DFT results

In6PAs3Sb2 in No. 25 / DFT (LDA) (remark: without LO-TO splitting) / top optical phonon: 293 cm-1